First-principles data

| Formula | Symmetry | Method | Remark | Result |
|---|---|---|---|---|
| MnPd₆In₅ | Cmmm, #65 | r²SCAN | - | magnetisation 0.25 T; spin polarisation at Fermi level 0.0 % |
| CaIrInGa | C2/m, #12 | r²SCAN | metallic, and in good metals electrons carry most of the heat | bulk over shear modulus 2.67; longitudinal sound speed 3.59 km/s; transverse sound speed 1.79 km/s; mean sound speed 2.01 km/s; Debye temperature 217 K; minimum lattice thermal conductivity 0.53 W/(m K) |
| Be₂SnGeP₄ | I4̄, #82 | r²SCAN | - | distance to the next valence band 0.00 eV |
| NaCa₂PaSe₄ | P2/m, #10 | r2SCAN+rVV10 | - | sizes of spin moments (with spin-orbit coupling, Pa) 1.30 μB |
| Fe₉O₁₀ | P1̄, #2 | r2SCAN+U | - | bulk over shear modulus 2.53; longitudinal sound speed 6.73 km/s; transverse sound speed 3.42 km/s; mean sound speed 3.84 km/s; Debye temperature 523 K; minimum lattice thermal conductivity 1.6 W/(m K) |
| BaSrPd₄In₂ | P6̄m2, #187 | r²SCAN | - | elastic constant (C11) 113 GPa; elastic constant (C12) 56.8 GPa; elastic constant (C13) 22.7 GPa; elastic constant (C33) 61.0 GPa; elastic constant (C44) 14.0 GPa |
| Rb₂Ag₂SiS₄ | C2/c, #15 | r2SCAN+rVV10 | - | volume 25.3 Å³/atom |
| BaSO₄ (barium sulfate) | P2₁/c, #14 | r²SCAN | - | electron mass (along b) 0.47 m_e; electron mass (at 16° from a) 0.52 m_e; electron mass (at 16° from the normal to the ab plane) 0.53 m_e |